Computed values

At the SevenNet-0 (machine-learned potential) level, TaAu3Al2 (space group P4/mmm) shows a ΔE_f of -0.24 eV/atom. At the DFT-PBEsol level, Ba2LiCu (space group P4/mmm) shows a volume per atom of 33.7 A^3/atom. According to HSE12s, monoclinic Ti2NbV2Fe (space group C2/m) (-4.5% isotropic strain within the (100) plane) has a frequency of the lowest Γ-point optical mode (negative values denote imaginary frequencies) of 120.1 1/cm. According to DFT-PBEsol, cubic AuAt (space group F-43m) has a volume per atom of 35.3 A^3/atom.